Calculated properties

1. Cs₂PdTe₂ (Immm): r2SCAN cell volume per atom 39.1 Å^3/atom